DFT results

compound & symmetry & theory & mean distance from P to its 6 nearest neighbours [Å] & mean distance from As to its 6 nearest neighbours [Å] \\
\hline
monoclinic Mo2AsP3 & Cm & GGA-PBEsol & 2.552 & 2.528 \\